{"formula": "YAg3Se3", "sg": "P-1", "xc": "r²SCAN+rVV10", "E_form [eV per atom]": -0.82}
{"formula": "NaPd3Hg5", "sg": "P6/mmm", "xc": "DFT-r2SCAN", "E_form [eV per atom]": -0.22}
{"formula": "DyZnGa", "sg": "Pnma", "xc": "DFT-r2SCAN", "E_form [eV per atom]": -0.65}
{"formula": "SrTa3Ir2PtCuSn4", "sg": "R3m", "xc": "DFT-r2SCAN", "E_form [eV per atom]": -0.53}